DFT results

1. YAuO₂ in R3̄m, strontium replacing yttrium (SrY): r2SCAN, against HSE06's band edges dopant acceptor level above the VBM 0.42 eV, deepest defect transition level, from the nearer of the VBM and CBM 0.42 eV
2. K₂PbSnCl₆ in P2₁/c, sulfur replacing chlorine (SCl): r2SCAN+rVV10, against HSE06's band edges dopant acceptor level above the VBM 0.67 eV, deepest defect transition level, from the nearer of the VBM and CBM 0.67 eV
3. Sr₃B₂N₄ in Cmmm, sodium replacing strontium (NaSr): r2SCAN, against HSE06's band edges dopant acceptor level above the VBM 0.43 eV, deepest defect transition level, from the nearer of the VBM and CBM 0.43 eV
4. Ca₃PbS₄ in P2₁/m, phosphorus replacing sulfur (PS): r2SCAN, against HSE06's band edges dopant acceptor level above the VBM 0.63 eV
5. KCu₂BS₃ in Pnma, phosphorus replacing sulfur (PS): r2SCAN, against HSE06's band edges (remark: relaxed again to a c axis 8% longer than its try's) dopant acceptor level above the VBM 1.21 eV, deepest defect transition level, from the nearer of the VBM and CBM 1.21 eV
6. Sr3TiGe2O9 in P-3m1, Na on Sr's site: r2SCAN, against HSE06's band edges dopant acceptor level above the VBM 0.43 eV, deepest defect transition level, from the nearer of the VBM and CBM 0.43 eV
7. Be4SeS3 in P-43m, P on S's site: r2SCAN+rVV10, against HSE06's band edges dopant acceptor level above the VBM 1.43 eV, deepest defect transition level, from the nearer of the VBM and CBM 1.43 eV
8. MgCdTe₂ in I4̄2d, lithium replacing magnesium (LiMg): r2SCAN+rVV10, against HSE06's band edges dopant acceptor level above the VBM 0.36 eV, deepest defect transition level, from the nearer of the VBM and CBM 0.36 eV